TlAlAu2Ti2 (#115); vdW-DF-cx (remark: doubtful: it includes the strain energy of another functional's geometry); excess enthalpy over a mechanical mixture of F-43m TiAuAl and F-43m TiAuTl -6.281 meV atom⁻¹